Task: estimate the r2SCAN+rVV10 result for P42/mnm TiO2(110) with a P4/mbm Ta3B2(100) overlayer.
Answer: shortest film–substrate distance 1.46 Å and potential step due to the interface dipole -0.980 eV

Q: What does r2SCAN+rVV10 give for P63/mmc K3Sb(10-11) with a Pnnm CuSe2(010) overlayer?
A: The shortest film–substrate distance is 2.57 Å and the potential step due to the interface dipole is 2.78 eV.

Q: What does r2SCAN+rVV10 give for Fm-3m YP(100) on Fm-3m AgCl(100)?
A: The shortest film–substrate distance is 2.46 Å and the potential step due to the interface dipole is -0.126 eV.

Task: estimate the r2SCAN+rVV10 result for Fm-3m SrF2(110) with a Fm-3m LaH2(110) overlayer, fit 3.
Answer: shortest film–substrate distance 2.52 Å and potential step due to the interface dipole 0.896 eV

Q: What does r2SCAN+rVV10 give for Fd-3m C(110) with a P42/nmc ZrO2(100) overlayer, fit 3?
A: The shortest film–substrate distance is 1.49 Å.

Task: estimate the r2SCAN+rVV10 result for P-62m Pd2Si(10-10) with a Fm-3m NbN(100) overlayer.
Answer: shortest film–substrate distance 2.17 Å and Φ(film) − Φ(substrate) -1.52 eV

Task: estimate the r2SCAN+rVV10 result for R-3m PdCoO2(01-12) on Fm-3m NaCl(110), fit 3.
Answer: shortest film–substrate distance 2.36 Å and potential step due to the interface dipole 0.901 eV

Q: What does r2SCAN+rVV10 give for P21/c HfO2(10-1) with a Pnma Cr3C(001) overlayer?
A: The shortest film–substrate distance is 1.98 Å and the potential step due to the interface dipole is 0.874 eV.